First-principles data

cubic AgMg$_{2}$Pt (space group Fm-3m) by r2SCAN meta-GGA -> electron-phonon resistivity at 300 K 4.7 μΩ-cm